- FeCuIr4Se8 (F-43m), +0.5% uniaxial strain along [001]: PBE (remark: not the ground state) net moment 0.3 μB/atom
- Fe5Co4Pd (P4/mmm), under biaxial strain of +1% in the (001) plane: LDA net moment 2.1 μB/atom
- Zr2FeBiTe2 (P-4m2): PW91 net moment 0.3 μB/atom
- cubic spinel nickel cobaltite: PBE net moment 0.3 μB/atom; vs measured: saturation moment per atom = 0.214 μB (spinel, 0 K)
- Pd2Ni5 (C2/m), ferromagnetic configuration: PBEsol net moment 0.6 μB/atom
- Ag2Cu2TeO6 (C2/m), using the Na2Cu2TeO6 cell parameters: PBEsol+U net moment 0.0 μB/atom
- MnFe (Pm-3m): LDA net moment 1.4 μB/atom
- RuFeNiAl (F-43m): PBE net moment 1.0 μB/atom